DFT results

With transition-state theory on optB88-vdW//r²SCAN+rVV10, we obtain for the reaction O-H* + MoO2Cl2 → O-MoO2Cl* + HCl at a full inhibitor layer of (diethylamino)trimethylsilane (bound by SiMe3(NEt2) + H* → SiC3H9* + C4H11N; 2.8 per nm²) on amorphous SiO2 with 4.1 OH per nm² (1.45 nm² cell, gas at 10 Pa) (remark: not checked against measurements; one patch of a glass that a learned potential made; the slab has a lower form; with estimated vibrations) a log10 of the net rate per site in s⁻¹, ignoring competing reactions (250 °C) of -7.7, a log10 of the net rate per site in s⁻¹, ignoring competing reactions (400 °C) of -6.3 and a log10 of the net rate per site in s⁻¹, ignoring competing reactions (550 °C) of -5.3.